DFT results

## Na3BiS4 (I-43m)
DFT-PBEsol results
remark: doubtful: two programs disagree under PBEsol
lowest optical phonon at the zone centre (negative if imaginary): 75.19 cm⁻¹

## SnSTe (#24), -1% uniaxial strain parallel to [100]
SevenNet-l3i5+D3(BJ) (machine-learned potential) results
remark: doubtful: it relaxed to a cell whose proportions differ from the given one's by over 8%
lowest optical phonon at the zone centre (negative if imaginary): 18.34 cm⁻¹